First-principles data

formula	space group	system	theory	remark	result
FeSeO$_3$F	P2$_1$/c	N dopant on an O site ($\mathrm{N_{O}}$) (site 1 of 3), 1 in 24	r²SCAN+rVV10	not the ground state	net μ$_{spin}$ per cell 39 Bohr magnetons; largest on-site spin moment 4.061 Bohr magnetons
Cs$_4$AgI$_3$	Cmmm	Te dopant on an I site ($\mathrm{Te_{I}}$) (site 2 of 2), 1 in 12	r²SCAN	-	net μ$_{spin}$ per cell 1 Bohr magnetons